DFT results

CHGNet 0.3.0+D3(BJ) (machine-learned potential) gives K₁₀N₃I (No. 187) (+1.2% uniaxial strain along [0001]) an energy relative to the unstrained cell of 0.284 meV/atom and a uniaxial stress, positive in tension of 0.256 GPa.
r2SCAN gives a freestanding sheet of WSTe (-0.5% biaxial strain in its plane) an energy relative to the unstrained cell of 0.909 meV/atom and a mean in-plane stress, positive in tension of -0.743 N/m.
EAM (force field) predicts that Ag₃CuAl₈ (No. 21) (+0.8% biaxial strain in the (001) plane) has an energy relative to the unstrained cell of 0.359 meV/atom and a mean in-plane stress, positive in tension of 0.398 GPa.
PBEsol predicts that ordered In₀.₄Ga₀.₆N (No. 160) (-1.2% biaxial strain in the (0001) plane) has an energy relative to the unstrained cell of 4.103 meV/atom and a mean in-plane stress, positive in tension of -4.122 GPa.